Calculated properties

CuMnZrS4 [Imma] by r2SCAN -> cell volume per atom 19.2 Å^3/atom
SmYCo [Immm] by PBEsol+DMFT -> long-time d-shell moment in the paramagnet (maximum over sites) 0.168 Bohr magnetons, maximum instantaneous local moment of a d shell 1.423 Bohr magnetons, effective mass enhancement 1.144
Ru4CoAu4 [I4/mmm], -2.4% biaxial strain in the (100) plane by HSE06 (remark: doubtful) -> total energy per atom referenced to zero strain 15.90 meV per atom, ⟨σ∥⟩ (tension positive) -6.056 GPa
α-niobium dioxide [I41/a], +1.2% shear strain between [001] and [110] by r2SCAN -> total energy per atom referenced to zero strain 0.481 meV per atom, shear component of the stress tensor 1.103 GPa
Si3NbHf2N6 [P3m1] by r2SCAN -> theoretical density 8.915 g/cm³, average nearest-neighbour interatomic distance 2.014 Å, lattice parameter a 2.853 Å, c 16.34 Å, average distance from the Si site to its 6 nearest neighbors 1.952 Å
NaHTe [P21/m] by DD-PBE0 -> calculated Eg (direct) 3.335 eV
Ni3AgIn5 [I-4m2] by r2SCAN -> cell volume per atom 19.2 Å^3/atom
Zn2Ge2PAs3 [C2] by SevenNet-l3i5 (machine-learned potential) -> cell volume per atom 22.7 Å^3/atom
yttrium sesquiselenide [P-3m1] by GW (G₀W₀@PBEsol) -> calculated Eg (direct) 2.519 eV, median optical transition energy E_med 5.426 eV
NiSnBiSb [Pm] by HSE06 -> calculated energy gap 0.00 eV
NaPdAu3C6N6 [P312] by MACE-MPA-0 (machine-learned potential) (remark: doubtful: it relaxed to a cell whose proportions differ from the given one's by over 8%) -> cell volume per atom 18.9 Å^3/atom
IrAl8 [I4/mmm], -0.75% biaxial strain in the (110) plane by r2SCAN -> N(E) within ~0.2 eV of EF 0.416 states/eV per atom, total energy per atom referenced to zero strain 1.111 meV per atom, ⟨σ∥⟩ (tension positive) -1.742 GPa
Bi3AsS2Te4 [R3m] by rev-vdW-DF2 -> ΔHf -0.20 eV/atom
WFe2Pt [I-4m2] by r2SCAN (remark: doubtful) -> ΔHf -0.02 eV/atom
MgSn4Se5 [I4/m] by r2SCAN -> theoretical density 5.605 g/cm³, average nearest-neighbour interatomic distance 2.798 Å, lattice parameter a 9.397 Å, c 5.998 Å, average distance from the Se site to its 6 nearest neighbors 2.985 Å
RuBi4Br2 [I4/m], +1% biaxial strain in the (110) plane by r2SCAN+D3(BJ) (remark: doubtful: the cells may differ in a second way, such as a distortion that only some of them made, so their differences needn't come from the stated change) -> hole effective mass mh* harmonically averaged over directions 2.675 m_0, total energy per atom referenced to zero strain 0.224 meV per atom, ⟨σ∥⟩ (tension positive) 0.259 GPa
ScPtAgAl [F-43m] by HSE06 -> elastic stiffness c44 37.96 GPa, Voigt-Reuss-Hill Poisson ratio ν_VRH 0.393, longitudinal sound velocity vl (polycrystalline) 4.342 km s⁻¹, aggregate shear-wave velocity VS 1.823 km s⁻¹, θD from the mean sound velocity 239.8 K
TaAu5 [P4/mmm], -1.5% uniaxial strain along [100] by LAK -> N(E) within ~0.2 eV of EF 0.421 states/eV per atom
D022 niobium trialuminide by TM -> cell volume per atom 15.6 Å^3/atom
Y3Pt2Hg3 [P-62m] by SevenNet-0 (machine-learned potential) -> bulk elastic modulus 78 GPa
CrV3P4 [Pm], +2% biaxial strain in the (001) plane by PBEsol -> N(E) within ~0.2 eV of EF 0.558 states/eV per atom, total energy per atom referenced to zero strain 8.964 meV per atom, ⟨σ∥⟩ (tension positive) 5.489 GPa
Ag2GeS2Te [Cmc21] by HSE06 -> calculated energy gap 1.46 eV
RuCu11 [C2/m] by PET-OMat-S (machine-learned potential) -> GH 52.36 GPa, isotropic Young's modulus in the Voigt–Reuss–Hill (VRH) scheme 140.8 GPa, Voigt-Reuss-Hill Poisson ratio ν_VRH 0.345, longitudinal sound velocity vl (polycrystalline) 4.904 km s⁻¹, aggregate shear-wave velocity VS 2.387 km s⁻¹, θD from the mean sound velocity 348.3 K
boron antimonide [P42/mnm], +3.6% shear strain between [110] and [001] by HSE06 -> calculated Eg (direct) 1.279 eV, hole effective mass mh* harmonically averaged over directions 0.274 m_0, total energy per atom referenced to zero strain 6.026 meV per atom, shear component of the stress tensor 2.842 GPa
SrCuOF [P4/nmm] by BLYP+D3(BJ) -> ΔHf -2.31 eV/atom
C8H8Br4 [P21/c], +2.25% biaxial strain in the (001) plane by MS1 -> calculated Eg (direct) 3.985 eV
Y2AsPO6 [R3m] by PBEsol (remark: doubtful) -> hole effective mass mh* harmonically averaged over directions 6.648 m_0
Hf2TiS4Se2 [Cm], -0.5% biaxial strain in the (001) plane by rev-vdW-DF2 -> cell volume per atom 21.8 Å^3/atom
tantalum disilicide [Cmcm] by HSE06 -> N(E) within ~0.2 eV of EF 0.323 states/eV per atom
ZrAu6Al [P4/mmm] by MACE-MPA-0 (machine-learned potential) -> elastic stiffness c44 19.66 GPa, Voigt-Reuss-Hill Poisson ratio ν_VRH 0.447, longitudinal sound velocity vl (polycrystalline) 3.131 km s⁻¹, aggregate shear-wave velocity VS 0.971 km s⁻¹, θD from the mean sound velocity 125.5 K
BaYPd4 [F-43m] by r2SCAN-L -> cell volume per atom 20.4 Å^3/atom
hexagonal ditantalum nitride [P-31m] by r2SCAN+SOC -> cell volume per atom 13.3 Å^3/atom